formula; symmetry; method; result
La2Cu5Si3; Ibam; r²SCAN; "unscreened plasma energy of free electrons 3.37 eV; least unscreened plasma energy over polarisations 3.25 eV; lowest plasmon 14.31 eV; plasmonic quality −ε1/ε2 at 633 nm 0.25; sunlight absorbed by an opaque piece 42 %; daylight through a 10 nm film 40 %"
Pd2CuAgAu4; P4/mmm; r²SCAN; "unscreened plasma energy of free electrons 7.08 eV; least unscreened plasma energy over polarisations 6.66 eV; plasmonic quality −ε1/ε2 at 633 nm 0.51; sunlight absorbed by an opaque piece 32 %; daylight through a 10 nm film 33 %; width of hyperbolic range 0.00 eV"
BaIrSi2; R-3m; r²SCAN; "unscreened plasma energy of free electrons 4.41 eV; least unscreened plasma energy over polarisations 3.05 eV; lowest plasmon 12.95 eV; plasmonic quality −ε1/ε2 at 633 nm 0.53; sunlight absorbed by an opaque piece 47 %; daylight through a 10 nm film 56 %"
Sr2Au6ZnSn; C2/m; r²SCAN; "unscreened plasma energy of free electrons 4.07 eV; least unscreened plasma energy over polarisations 2.94 eV; plasmonic quality −ε1/ε2 at 633 nm 0.74; sunlight absorbed by an opaque piece 32 %; daylight through a 10 nm film 31 %; width of hyperbolic range 0.00 eV"
CrFeIr6; P4/mmm; r²SCAN; "unscreened plasma energy of free electrons 5.58 eV; least unscreened plasma energy over polarisations 5.31 eV; plasmonic quality −ε1/ε2 at 633 nm 0.23; sunlight absorbed by an opaque piece 27 %; daylight through a 10 nm film 9 %; width of hyperbolic range 0.00 eV"
MgCo2Ga2; P4/mbm; r²SCAN; "unscreened plasma energy of free electrons 2.12 eV; least unscreened plasma energy over polarisations 2.03 eV; lowest plasmon 14.59 eV; sunlight absorbed by an opaque piece 46 %; daylight through a 10 nm film 24 %; width of hyperbolic range 0.00 eV"
ZrCo4Zn; F-43m; r²SCAN; "unscreened plasma energy of free electrons 3.76 eV; lowest plasmon 15.58 eV; plasmonic quality −ε1/ε2 at 633 nm 0.14; sunlight absorbed by an opaque piece 38 %; daylight through a 10 nm film 21 %; mean interband ε2 from 800 to 2500 nm 52"
RhPt14Sb; Cmmm; r²SCAN; "unscreened plasma energy of free electrons 6.62 eV; least unscreened plasma energy over polarisations 5.58 eV; lowest plasmon 22.39 eV; plasmonic quality −ε1/ε2 at 633 nm 0.98; sunlight absorbed by an opaque piece 22 %; daylight through a 10 nm film 20 %"